Calculated properties

According to DFT (r2SCAN), a Ga atom (bonded to 4 O at 1.79 to 1.87 Å) in amorphous InGaZnO_x (In/Ga/Zn molar ratio 1/3/2) (no defects, quench #2) (remark: such values missed their lab check; a learned potential made the glass) has a quadrupole coupling C_Q of ⁷¹Ga of 15.2 MHz and a field-gradient asymmetry η of 0.31.

According to LAK on r2SCAN geometries, a Ga atom (bonded to 4 O; 3.86 Å from the defect) at an O vacancy (charge +2; the missing O was bonded to 4 In; nearest metals In at 2.4 Å, Ga at 2.4 Å, In at 2.6 Å, In at 2.7 Å and In at 2.7 Å) in amorphous InGaZnO_x (In/Ga/Zn molar ratio 3/1/1) (remark: such values missed their lab check; a learned potential made the glass; the structure isn't a minimum in HSE06) has a quadrupole coupling C_Q of ⁷¹Ga of 17.4 MHz.

According to HSE06 on r2SCAN geometries, a Ga atom (bonded to 4 O at 1.85 to 1.89 Å) in amorphous InGaZnO4 of low density (5.53 g/cm³) (defect-free, quenched sample 2) (remark: such values missed their lab check; a learned potential made the glass) has a quadrupole coupling C_Q of ⁷¹Ga of -11.1 MHz.

According to DFT (r2SCAN), a Ga atom (bonded to 4 O; 3.91 Å from the defect) at an O vacancy holding one H (charge -1; as H on metal; the missing O was bonded to 3 In; nearest metals In at 1.7 Å, In at 2.1 Å, In at 2.3 Å, Ga at 3.0 Å and Zn at 3.1 Å) in amorphous InGaZnO_x (In/Ga/Zn molar ratio 4/2/3) (remark: such values missed their lab check; a learned potential made the glass; it may ionize in a larger cell; metals trap two of the electrons, and in HSE06 such forms are almost never as stable as charge +1) has a quadrupole coupling C_Q of ⁷¹Ga of 20.8 MHz and a field-gradient asymmetry η of 0.32.